Calculated properties

[Pb(H2O)5]2+ in water (square pyramidal, singlet) was studied in B3LYP-D4/C-PCM with 12 explicit outer waters, where its mean Pb–O(water) bond distance equals 2.588 angstrom, its number of hydrogen bonds accepted from the solute by outer-shell water molecules equals 10 and its number of hydrogen bonds donated to the solute by outer-shell water molecules equals 4.